Formula & Space group & Method & Alloy formation enthalpy from the P3m1 parent compounds GaAlN2 and GaInN2 [meV per atom] \\
\hline
trigonal Ga3Al2InN6 & P31m, no. 157 & PBE+D3(BJ) & -23.22 \\